Simulation summary

TlErMo2O8 [P-3m1] by DFT-r2SCAN => formation energy -2.44 eV/atom
Tl2V3Br8 [C2/m] by r2SCAN+U+rVV10 => other spins edge below the valence band top 0.18 eV, other spins edge above the conduction band bottom 0.08 eV
PuRh3C [Pm-3m] by DFT-r2SCAN => density 12.8 g/cm³
C12H9BrN4O [P-1] by r2SCAN+rVV10 => volume 10.2 Å³/atom
ScCu4Ga [F-43m] by DFT-r2SCAN => permittivity at 633 nm (ε1) -24, permittivity at 633 nm (ε2) 35
NbPd12Zn3 [P4/mmm] by DFT-r2SCAN => resistivity times mean free path along worst axis 23.8 ×10⁻¹⁶ Ω m²
C4H7LiO2 [P21/c] by DFT-HSE06 => computed least direct gap 7.00 eV, computed band gap with spin-orbit coupling 7.00 eV
Mg4NiCu3 [P4/mmm] by DFT-r2SCAN => mean Bader basin volume (Mg) 5.7 Å³, mean Bader basin volume (Ni) 24.3 Å³, mean Bader basin volume (Cu) 23.7 Å³
Sr2Pt4Ge3P [P-4m2] by DFT-r2SCAN => colour CIELAB (L*) 79, colour CIELAB (a*) 1, colour CIELAB (b*) 12, colour CIELAB (C*) 12
MgFeVMo3O14 [P21] by r2SCAN+U => mean Bader basin volume (Mg) 4.6 Å³, mean Bader basin volume (Fe) 7.6 Å³, mean Bader basin volume (V) 7.8 Å³, mean Bader basin volume (Mo) 10.9 Å³, mean Bader basin volume (O) 17.1 Å³
BaB4O6F2 [P21/c] by DFT-r2SCAN => energy above hull 0.0 meV/atom, cohesive energy 6.47 eV/atom, density 3.58 g/cm³
La2MnCo3As4 [P-4m2] by DFT-r2SCAN => bulk modulus 100 GPa
CaBi2RhO6 [P21/c] by DFT-r2SCAN => mean Bader basin volume (Ca) 11.6 Å³, mean Bader basin volume (Bi) 18.5 Å³, mean Bader basin volume (Rh) 10.9 Å³, mean Bader basin volume (O) 12.9 Å³
Fe [P63/mmc] by DFT-r2SCAN => wavelength (dip in reflectance) 530 nm, reflectance (dip in reflectance) 53 %
La5Fe3In2 [I213] by DFT-r2SCAN => mean Bader charge (La) 0.97 e, mean Bader charge (Fe) -1.02 e, mean Bader charge (In) -0.89 e
MgTi4InC2 [P-6m2] by DFT-r2SCAN => field gradient Vzz (Mg) -2.24 ×10²¹ V/m², field gradient's asymmetry (Mg) 0.00, quadrupole coupling size (Mg) 10.8 MHz, highest NQR line (Mg) 3.23 MHz, field gradient Vzz (In) -23.9 ×10²¹ V/m², field gradient's asymmetry (In) 0.00